Simulation summary

reduced-density amorphous InGaZnO4 (ρ = 4.75 g cm⁻³), Ga atom (neighbours O at 1.83, 1.84 and 1.85 Å; H at 1.59 Å; nearest metal Zn at 2.96 Å; 1.59 Å from the defect) at an O vacancy holding one H (charge -1; as H on metal; the missing O was bonded to 1 In, 2 Ga and 1 Zn; nearest metals Ga at 1.9 Å, Ga at 2.2 Å, In at 2.3 Å, Ga at 2.9 Å and Zn at 3.0 Å)
functional: r2SCAN
remark: such values missed their lab check; a learned potential made the glass; metals trap two of the electrons, and in HSE06 such forms are almost never as stable as charge +1
⁷¹Ga NMR quadrupolar coupling parameter C_Q: 8.1 MHz
asymmetry ηQ of the quadrupole coupling tensor: 0.25